triclinic Ba$_{3}$B$_{6}$Ge$_{2}$O$_{16}$ (P-1), +2% biaxial strain in the (001) plane by PBEsol => longest O–neighbour distance in the first coordination sphere 1.523 angstrom, ε$_{zz}$ (z normal to the (001) plane) -1.000 %
orthorhombic PVO$_{4}$ (Cmmm), +2.4% biaxial strain in the (001) plane by PBEsol => longest O–neighbour distance in the first coordination sphere 1.744 angstrom, ε$_{zz}$ (z normal to the (001) plane) -1.496 %
orthorhombic SrTiO$_{2}$Se (Pmm2), at 2.5 GPa by LDA => longest O–neighbour distance in the first coordination sphere 1.913 angstrom, volume change -3.552 %
LiBiTeO6 (Imma), +0.5% biaxial strain in the (001) plane by r²SCAN => longest O–neighbour distance in the first coordination sphere 2.097 angstrom, ε$_{zz}$ (z normal to the (001) plane) -0.381 %